Relaxed structures from a DFT study of CO2 adsorbed on bare InP(110)

They can include metastable forms and reference structures, such as a clean host or a free molecule. Learned potentials proposed many of the starting structures, and made any amorphous part.

A slab (CIn30O2P30), relaxed in r2SCAN+rVV10 with the first 24 atoms held:
63
Lattice="12.4857 0 0 0 11.7716 0 0 0 26" pbc="T T F"
P 2.082 1.655 5
P 6.243 1.657 5.001
P 10.404 1.655 5
P 2.081 7.543 5.002
P 6.243 7.545 5.001
P 10.405 7.543 5.002
In 0 0.414 5.651
In 4.163 0.413 5.651
In 8.323 0.413 5.651
In 0 6.3 5.651
In 4.162 6.301 5.651
In 8.323 6.301 5.651
In 2.083 2.927 7.23
In 6.243 2.928 7.231
In 10.403 2.927 7.23
In 2.08 8.813 7.234
In 6.243 8.815 7.232
In 10.406 8.813 7.234
P 0 4.403 7.308
P 4.162 4.407 7.311
P 8.323 4.407 7.311
P 0 10.293 7.313
P 4.161 10.292 7.313
P 8.325 10.292 7.313
P 2.08 7.276 9.298
In 8.324 0.044 9.39
In 4.175 0.07 9.362
In 12.472 0.071 9.362
P 2.081 1.557 9.411
P 6.247 1.559 9.417
P 10.399 1.559 9.417
In 4.205 5.845 9.414
In 8.323 5.823 9.436
In 12.442 5.841 9.411
P 6.264 7.361 9.387
P 10.384 7.359 9.388
In 2.08 8.878 11.225
P 4.166 10.298 11.357
P 12.48 10.299 11.356
P 8.323 4.334 11.549
In 6.25 8.847 11.487
In 10.398 8.846 11.487
P 8.324 10.313 11.45
In 2.081 2.89 11.643
P 0.011 4.437 11.561
P 4.15 4.438 11.562
In 6.199 2.853 11.681
In 10.448 2.853 11.681
In 8.323 6.302 13.112
In 4.313 6.398 13.142
In 12.334 6.397 13.14
In 8.323 0.366 13.213
In 0.129 0.114 13.334
In 4.033 0.114 13.334
P 2.08 7.617 13.532
P 6.161 1.471 13.841
P 10.486 1.471 13.841
P 2.081 1.617 13.823
P 6.322 7.667 13.794
P 10.325 7.665 13.794
C 2.08 9.431 14.309
O 0.946 9.923 14.456
O 3.213 9.923 14.457

A slab (CIn30O2P30), relaxed in r2SCAN+rVV10 with the first 24 atoms held:
63
Lattice="12.4857 0 0 0 11.7716 0 0 0 26" pbc="T T F"
P 2.082 1.655 5
P 6.243 1.657 5.001
P 10.404 1.655 5
P 2.081 7.543 5.002
P 6.243 7.545 5.001
P 10.405 7.543 5.002
In 0 0.414 5.651
In 4.163 0.413 5.651
In 8.323 0.413 5.651
In 0 6.3 5.651
In 4.162 6.301 5.651
In 8.323 6.301 5.651
In 2.083 2.927 7.23
In 6.243 2.928 7.231
In 10.403 2.927 7.23
In 2.08 8.813 7.234
In 6.243 8.815 7.232
In 10.406 8.813 7.234
P 0 4.403 7.308
P 4.162 4.407 7.311
P 8.323 4.407 7.311
P 0 10.293 7.313
P 4.161 10.292 7.313
P 8.325 10.292 7.313
In 0 0.007 9.395
In 4.163 0.007 9.395
In 8.324 0.008 9.393
P 2.082 1.505 9.383
P 6.243 1.506 9.39
P 10.404 1.506 9.389
In 4.168 5.9 9.386
In 8.324 5.896 9.392
In 12.48 5.897 9.384
P 2.08 7.391 9.388
P 6.246 7.4 9.392
P 10.403 7.398 9.393
In 2.082 2.935 11.527
In 6.246 2.92 11.55
In 10.403 2.92 11.55
P 4.169 4.402 11.456
P 8.324 4.403 11.468
P 12.48 4.402 11.456
In 2.081 8.811 11.54
P 0.004 10.297 11.478
P 4.159 10.297 11.478
P 8.324 10.293 11.475
In 6.24 8.818 11.553
In 10.409 8.817 11.553
In 8.324 0.413 13.139
In 4.179 6.288 13.119
In 8.324 6.299 13.126
In 12.47 6.288 13.118
In 4.164 0.411 13.156
In 12.484 0.411 13.156
P 2.082 1.687 13.752
P 6.247 1.66 13.788
P 10.402 1.66 13.788
P 2.081 7.506 13.755
P 6.245 7.541 13.783
P 10.404 7.541 13.783
O 0.923 10.427 15.369
C 2.084 10.407 15.366
O 3.246 10.427 15.369
